Computed values

Crystal, Symmetry, Functional, G [GPa], Young's modulus of elasticity [GPa]
Bi2FeO5, "P4212, #90", r²SCAN+U, 51, 136
Ti3Ru2Ir3Si2O20, "Cmmm, #65", r²SCAN+U, 123, 321